* Ru(0001) with O adatoms occupying 25% of the hcp hollow sites in a (2×2) array, reaction H2 → H* + H* (with one H going to the surface's O), 1.01 nm² cell: r²SCAN+rVV10 Bader charge of the reacting Ru atom at the transition state 0.06 e, Bader charge of the reacting O atom at the transition state -1.01 e